{"formula": "absorbed moisture (a single H2O, molecular or as two -OH groups) in InGaZnO4 quenched to the amorphous state at 3 K/ps", "case": "at a site beside a void where it rests at charge 0 as two hydroxyls, with O bonded to Ga at 1.90 Å, In at 2.29 Å, and O bonded to Ga at 1.99 Å, Ga at 2.05 Å, Zn at 2.21 Å", "xc": "HSE06 (relaxed in HSE06)", "remark": "a learned potential made the glass; not checked against measurements, and a related check on crystals missed; one site in one model", "E(2 OH) − E(intact molecule) [eV]": -0.43}